Calculations on Ag5 Mn1 (space group Amm2) with GGA-PBEsol (remark: not the ground state) yield a magnetic moment of 0.7 μB/atom. Calculations on Cr1 Ir6 V1 (space group P4/mmm) with LDA+SOC yield a magnetic moment of 0.2 μB/atom. Calculations on Se8 Sn1 Ta2 V1 (space group P3m1) (-2% uniaxial strain parallel to [11-20]) with HSE yield a magnetic moment of 0.1 μB/atom. With GGA-PBEsol, we obtain for Ca2 Co1 Pt3 (space group C2/m) a magnetic moment of 0.0 μB/atom. With PBEsol+SOC, we obtain for C4H14F2CoN2O6 (space group P2_1/c) a magnetic moment of 0.1 μB/atom. With DFT-LDA, we obtain for MnCoNi2 (space group Pmmm) (+1.5% biaxial strain in the (001) plane, other dimensions held) a magnetic moment of 0.0 μB/atom. With GGA-PBEsol, we obtain for O6 Ru1 Ti2 (space group P312) a magnetic moment of 0.2 μB/atom. Calculations on Ce1 Ga1 (space group Cmcm) (-1% (001) biaxial strain) with GGA-PBEsol yield a magnetic moment of 0.5 μB/atom. With GGA-PBEsol, we obtain for NiPd3 (space group P4/nmm) a magnetic moment of 0.4 μB/atom. With PBEsol+SOC, we obtain for C4 Cr1 Si1 Ti2 (space group P3m1) a magnetic moment of 0.2 μB/atom. Calculations on Co1 Cu11 (space group C2/m) with GGA-PBEsol yield a magnetic moment of 0.1 μB/atom. Calculations on FeSi-type CrGe (-1% (001) biaxial strain) with rSCAN yield a magnetic moment of 1.0 μB/atom. With GGA-PBEsol, we obtain for MgZrIrCo (space group P-43m) a magnetic moment of 0.1 μB/atom. With GGA-PBEsol, we obtain for Fe3 Mn1 Ni3 Pt1 (space group Cm) (remark: not the ground state) a magnetic moment of 1.5 μB/atom. Calculations on Al1 Co2 Cu2 Ni1 (space group Imm2) (at the lattice parameters of IrCo2Cu2Al) with r²SCAN+rVV10 yield a magnetic moment of 0.6 μB/atom. Calculations on Al2 Fe9 Ga1 (space group C2/m) (Immm atomic arrangement) with r²SCAN yield a magnetic moment of 1.8 μB/atom. With optB86b-vdW, we obtain for rhombohedral Cr2Se3 a magnetic moment of 1.2 μB/atom. Calculations on Cr2 Nb1 O8 Ti1 (space group C222) (under 3 GPa) with GGA-PBEsol yield a magnetic moment of 0.4 μB/atom. Calculations on Al1 In2 O6 Ti1 (space group R3) (+2% biaxial strain in (0001), no Poisson relaxation) with r²SCAN-L yield a magnetic moment of 0.1 μB/atom. Calculations on ZrMn2Cu3 (space group P4/mmm) (on the lattice of ZrMn2Zn3) with r²SCAN yield a magnetic moment of 0.1 μB/atom. Calculations on Fe1 Mn3 Pt4 (space group I4/mmm) with GGA-PBEsol (remark: not the ground state) yield a magnetic moment of 1.9 μB/atom. Calculations on Co1 V1 (space group Pm-3m) (+3% [111] uniaxial strain, lateral dimensions fixed) with WC yield a magnetic moment of 0.9 μB/atom. With r²SCAN, we obtain for Au6 Co1 In2 (space group C2/m) a magnetic moment of 0.2 μB/atom. Calculations on Fe6 In2 Pb3 Sn1 (space group Imm2) (under 3 GPa) with r²SCAN (remark: not the ground state) yield a magnetic moment of 1.2 μB/atom.